First-principles data

LAK with a full core hole on r²SCAN geometries gives an O atom (neighbours Zn at 1.97 Å (which has 4 O), Ga at 2.01 Å (6 O), In at 2.11 Å (5 O), In at 2.54 Å (5 O)) in amorphous InGaZnO4 (quenched sample no. 5, free of defects, convolved with a 1 eV broadening function, energies calibrated on the observed peak of ZnO) (remark: such values missed their lab check; a learned potential made the glass) an O K-edge XAS peak position (5th of 5 peaks) of 546.0 eV.